First-principles data

formula  symmetry  theory  average DOS within approximately ±0.4 eV of the Fermi level [states/eV per atom]  spin polarisation of the electronic states near the Fermi level [%]  largest on-site spin moment [μ_B]
tetragonal MnCoNi6  P4/mmm  PBEsol  1.153  -47.54  3.159